First-principles data

crystal; space group; functional; shortest bond length from Ni to its first coordination sphere [angstrom]; maximum first-shell bond length around nickel [angstrom]
LiNiP2O7; C2; r²SCAN; 1.879; 2.110
MnFe4Pt2Ni3; Pm; PBE; 2.519; 2.693
Co3NiC2; Pm; PBEsol; 1.912; 1.928
FeCo2NiB2; Cm; PBE; 2.125; 2.690
PdRuNi2Ge2Si2; Pm; PBE; 2.312; 2.518
Pd2Ni6GeSi7; Pm; PBEsol; 2.239; 2.827
HfNiSi4; P2/c; PBEsol; 2.278; 2.431
PtNi3GeSi3; Pm; PBEsol; 2.294; 2.805
CoNiCuSn; P2_1/m; PBE; 2.546; 2.945
CoNi3Ge4; Pm; PBEsol; 2.310; 2.785
TiPtNi2Si4; Pm; PBE; 2.282; 2.721
Zr2PtNiSi4; Pm; PBE; 2.408; 2.733
Ag3CuNi2Sn2; Pm; PBEsol; 2.527; 3.049
Pt3Ni5Ge3Si5; Pm; PBEsol; 2.238; 2.991
NiCu5; C2/m; PBEsol; 2.498; 2.515
Ni3GeSi2; Pm; r²SCAN; 2.297; 2.745
RuCo2NiSi8; C2/m; PBE; 2.339; 2.382
ZrTiNi2Si4; Pm; LDA; 2.321; 2.586